With LDA on PBEsol geometries, we obtain for randomly distributed substitutional Nb on Ni sites in orthorhombic NiSi in Pnma (c = 3.1/100 per lattice site, or 6% relative to Ni sites only) a density of states at the Fermi level of 0.33 states/(eV atom).
Calculations on the band of the bend of SH bonded to Ge (one mode per cell) at the reacting site after the step S-H* + MoO2Cl2 → S-MoO2Cl* + HCl on (2×1)-reconstructed Ge(100) surface with each dimer capped by one SH and one H and all SH on the same side of the row (slab model with a cell area of 1.3 nm²) with r²SCAN+rVV10 (remark: not checked against measurements; the product may have lower forms) yield an infrared intensity (per cell, field normal to the surface) of 1.1 km/mol.
Calculations on the band of the twist of BH2 bonded to Si and Sn (mixed with the bend of SiH bonded to B, two Si and Sn; one mode per cell) at the reacting site after the step BH3(g) → BH2* + H* (at the two atoms of one dimer (bare Si and bare Sn)) on pristine Si(001)(2×1) (slab model with a cell area of 2.4 nm²) with r²SCAN+rVV10 (remark: not checked against measurements; the product may have lower forms) yield an infrared intensity (per cell, field normal to the surface) of 0.0 km/mol.
Calculations on gaseous B(vinyl) (name: vinylboron) with binary-encounter-Bethe (BEB) theory on G0W0 levels//ωB97X-D3(BJ) (remark: not checked against measurements) yield an electron-impact ionization rate coefficient (Maxwellian electrons, kT = 2 eV) of 3.4e-16 m³/s, an electron-impact ionization rate coefficient (Maxwellian electrons, kT = 3 eV) of 2.2e-15 m³/s, an electron-impact ionization rate coefficient (Maxwellian electrons, kT = 5 eV) of 1.2e-14 m³/s and an electron-impact ionization rate coefficient (Maxwellian electrons, kT = 10 eV) of 5.6e-14 m³/s.